DFT results

At the r2SCAN+rVV10 level, a (110) slab of AuSe4S2Br2 [P-1] shows a surface energy σ of 0.3 J m⁻².